First-principles data

Task: estimate the r2SCAN+rVV10 result for GeO2Sn in P4/nmm (biaxial ε_∥ = -3%, (001) plane).
Answer: strain energy 22.07 meV/atom and mean in-plane stress σ_∥ (positive = tensile) -7.870 GPa

Task: estimate the SevenNet-l3i5 (machine-learned potential) result for CaO6SrZr2 in I-42m (+1% [001] uniaxial strain).
Answer: strain energy 1.297 meV/atom and applied uniaxial stress (σ > 0 for tension) 2.933 GPa

Q: What does MACE-MPA-0+D3(BJ) (machine-learned potential) give for O3Te in R-3c ([0001], [11-20] shear strain component = +2.25%)?
A: The strain energy is 2.717 meV/atom and the τ is 3.276 GPa.

Q: What does PET-MAD-S 1.6 (machine-learned potential) give for macedonite (O3PbTi) (biaxial ε_∥ = -0.8%, (001) plane)?
A: The strain energy is 0.584 meV/atom and the mean in-plane stress σ_∥ (positive = tensile) is -0.818 GPa.

Q: What does PET-OMat-S (machine-learned potential) give for NbSi4W in Amm2 (+2.25% biaxial strain parallel to (010), zero out-of-plane strain)?
A: The strain energy is 16.89 meV/atom and the mean in-plane stress σ_∥ (positive = tensile) is 7.933 GPa.

Task: estimate the PBE result for CuAu-I ordered As2GaIn in P-4m2 (+1.5% biaxial strain parallel to (001), zero out-of-plane strain).
Answer: strain energy 4.139 meV/atom and mean in-plane stress σ_∥ (positive = tensile) 1.685 GPa

Task: estimate the PBE result for As4Ga8NP3 in R3m (+1.5% biaxial strain parallel to (0001), zero out-of-plane strain) (remark: doubtful: it includes the strain energy of another functional's geometry).
Answer: strain energy -7.358 meV/atom

Task: estimate the GFN1-xTB (tight binding) result for h-BN (-3% [1-100] uniaxial strain).
Answer: strain energy 20.76 meV/atom and applied uniaxial stress (σ > 0 for tension) -24.24 GPa

Q: What does PBEsol give for GaIn2N4Sc in Cm (biaxial ε_∥ = -1%, (001) plane)?
A: The strain energy is 2.106 meV/atom and the mean in-plane stress σ_∥ (positive = tensile) is -2.299 GPa.

Task: estimate the AM05 result for cubic O3SrTi in Pm-3m (-1% [001] uniaxial strain).
Answer: strain energy 1.133 meV/atom and applied uniaxial stress (σ > 0 for tension) -3.087 GPa

Q: What does PBE+D3(BJ) give for AsBi5Se3Te3 in P3m1 (biaxial ε_∥ = +1%, (0001) plane)?
A: The strain energy is 1.248 meV/atom and the mean in-plane stress σ_∥ (positive = tensile) is 0.729 GPa.

Q: What does PBEsol give for GeO5SrTi in P2_1/c (+2.4% biaxial strain parallel to (001), zero out-of-plane strain)?
A: The strain energy is 12.54 meV/atom and the mean in-plane stress σ_∥ (positive = tensile) is 6.261 GPa.

Task: estimate the PBE result for Cd4Hg2STe5 in P3m1 (+1% [0001] uniaxial strain).
Answer: strain energy 0.451 meV/atom and applied uniaxial stress (σ > 0 for tension) 0.501 GPa

Q: What does PET-OMat-S (machine-learned potential) give for stishovite (O2Si) in P4_2/mnm ([110], [001] shear strain component = +0.75%)?
A: The strain energy is 0.329 meV/atom and the τ is 1.728 GPa.

Task: estimate the PBE+D3(BJ) result for GaSeTeTl in P-6m2 (-1.5% [1-100] uniaxial strain).
Answer: strain energy 0.847 meV/atom and applied uniaxial stress (σ > 0 for tension) -0.469 GPa

Task: estimate the PET-OMat-S (machine-learned potential) result for ZrTi4N5 in C2/m (-3% uniaxial strain along [010]).
Answer: strain energy 10.73 meV/atom and applied uniaxial stress (σ > 0 for tension) -11.55 GPa

Task: estimate the PBE result for Nb2O5 in Cmmm (-0.8% uniaxial strain along [100]).
Answer: strain energy 0.614 meV/atom and applied uniaxial stress (σ > 0 for tension) -1.750 GPa

Q: What does PBEsol give for MgZn2O3 in Cmc21 (-3% uniaxial strain along [010])?
A: The strain energy is 3.876 meV/atom and the applied uniaxial stress (σ > 0 for tension) is -3.287 GPa.

Task: estimate the PET-OMAD-S (machine-learned potential) result for GeSi7 in Pmm2 ([100], [010] shear strain component = +3%).
Answer: strain energy 2.063 meV/atom and τ 1.074 GPa

Q: What does PET-OMat-S (machine-learned potential) give for CHf3N3Zr in R3m (-1% [0001] uniaxial strain)?
A: The strain energy is 1.201 meV/atom and the applied uniaxial stress (σ > 0 for tension) is -3.185 GPa.

Q: What does PBEsol give for antiperovskite Ca3OSn in Pm-3m (biaxial ε_∥ = -1.5%, (001) plane)?
A: The strain energy is 4.050 meV/atom and the mean in-plane stress σ_∥ (positive = tensile) is -2.142 GPa.

Task: estimate the PET-OMAD-S (machine-learned potential) result for Au2In3Sb in R3m (biaxial ε_∥ = -2.25%, (0001) plane).
Answer: strain energy 4.999 meV/atom and mean in-plane stress σ_∥ (positive = tensile) -1.560 GPa

Task: estimate the MACE-MPA-0 (machine-learned potential) result for AsGa6P4Sb in Pm (-3.6% biaxial strain parallel to (001), zero out-of-plane strain).
Answer: strain energy 33.56 meV/atom and mean in-plane stress σ_∥ (positive = tensile) -7.121 GPa

Q: What does PET-MAD-S 1.6 (machine-learned potential) give for zinc-blende ZnS in F-43m (+0.75% shear strain between [001] and [110])?
A: The strain energy is 0.149 meV/atom and the τ is 0.341 GPa.

Task: estimate the PBEsol result for C3Ti2V in Immm (+1% biaxial strain parallel to (100), zero out-of-plane strain) (remark: doubtful).
Answer: strain energy 3.967 meV/atom

Task: estimate the PET-OMAD-S (machine-learned potential) result for BaTiO3 in Amm2 (-3% biaxial strain in the (001) plane).
Answer: strain energy 26.03 meV/atom and mean in-plane stress σ_∥ (positive = tensile) -11.47 GPa

Q: What does r2SCAN+D3(BJ) give for AlInPSb in R3m (biaxial ε_∥ = +1%, (0001) plane)?
A: The strain energy is 2.185 meV/atom and the mean in-plane stress σ_∥ (positive = tensile) is 1.316 GPa.

Task: estimate the PBE result for an isolated sheet of AlN (uniaxial strain of +0.8% parallel to the shortest primitive vector).
Answer: strain energy 0.946 meV/atom and uniaxial stress (tension positive) 0.894 N/m

Task: estimate the CHGNet 0.3.0 (machine-learned potential) result for Ti5NbN6 in C2/m (+3% biaxial strain in the (001) plane).
Answer: strain energy 15.96 meV/atom and mean in-plane stress σ_∥ (positive = tensile) 8.420 GPa

Task: estimate the PBEsol result for SrMg2CO in P3m1 (-2.4% biaxial strain in the (10-10) plane).
Answer: strain energy 8.460 meV/atom and mean in-plane stress σ_∥ (positive = tensile) -3.766 GPa

Task: estimate the PET-OMAD-S (machine-learned potential) result for AgAsAuK4Sb in Cm (biaxial ε_∥ = -0.75%, (001) plane).
Answer: strain energy 0.393 meV/atom and mean in-plane stress σ_∥ (positive = tensile) -0.277 GPa

Task: estimate the MACE-MPA-0+D3(BJ) (machine-learned potential) result for Ca2SiO4 in P21/c (-3% uniaxial strain along [100]).
Answer: strain energy 4.317 meV/atom and applied uniaxial stress (σ > 0 for tension) -3.306 GPa